Calculated properties

[r2SCAN meta-GGA] Be9Cu2Pt (P-4m2), (110) face: E_surf = 2.46 J m⁻²
[r2SCAN+rVV10] TlAsS3 (Immm), (010) face: E_surf = 0.23 J m⁻²
[r2SCAN meta-GGA] W10Ti3C13 (P-6), (11-20) face: E_surf = 3.05 J m⁻²
[r2SCAN meta-GGA] BeNa2SiSe4 (C2/c), (223) face: E_surf = 0.23 J m⁻²
[r2SCAN+rVV10] Sb2SeS2 (C2/m), (201) face: E_surf = 0.20 J m⁻²
[r2SCAN+D4] HgN2O6 (P-3), (0001) face: E_surf = 0.11 J m⁻²
[DFT (PBEsol)] Fe4ZrHfSi2 (P4/mmm), (210) face, no spin (remark: may be polar): E_surf = 2.77 J m⁻²
[r2SCAN+rVV10] CuAsTe (Pnma), (011) surface: E_surf = 0.50 J m⁻²
[r2SCAN meta-GGA] La2Si2O7 (C2/m), (31-1) face: E_surf = 0.87 J m⁻²
[r2SCAN meta-GGA] SnBe2SiAs4 (I-4), (112) face (remark: may be polar): E_surf = 1.02 J m⁻²
[r2SCAN+rVV10] AcVO4 (Pnma), (001) surface (remark: perhaps lowered by a distortion): E_surf = 0.91 J m⁻²
[r2SCAN meta-GGA] PbTaTi2C2 (P6_3/mmc), (0001) face: E_surf = 1.17 J m⁻²